First-principles data

| Compound | Case | Functional | Remark | Result |
|---|---|---|---|---|
| α-cristobalite SiO2(101) at a hydroxyl coverage of 4.9 nm⁻² (one OH per silanol Si) | reaction O-H* + Nb(NtBu)(NEt2)3 → O-Nb(NtBu)(NEt2)2* + HNEt2 (first ligand exchange), simulation cell of area 1.63 nm² | r²SCAN+rVV10 | this method missed its lab check on barriers; no saddle was found; the barrier from the intact adsorbed state is unknown | activation barrier (from the start of the path) 0.00 eV; overall barrier (largest rise from any state to a later one, desorption included) 0.45 eV |
| OH adsorbed on GaN(0001), with three Cl for every four top Ga atoms | coverage 0.95 per nm², intact | HSE06-D3//r²SCAN+rVV10 | not checked against measurements; the slab has an unscreened polarization field; at best metastable, as a reacted form is lower in r2SCAN+rVV10 | adsorption energy (negative if bound) -1.29 eV |